amorphous MoO3 with 4.1 OH per nm² (a model of molybdenum's native oxide), MoO2Cl2 adsorbed on a full inhibitor layer of bis(dimethylamino)dimethylsilane (bound by SiMe2(NMe2)2 + H* → SiC4H12N* + C2H7N; 2.0 per nm²), less one molecule per cell,, 1.46 nm² cell by r2SCAN+rVV10 (remark: one patch of a glass that a learned potential made) → shortest distance from the molecule's Mo to the surface's O 2.57 Å, height of the precursor's Mo relative to the undisturbed layer's topmost non-H atom -2.1 Å, net Bader charge of the adsorbed molecule -0.01 e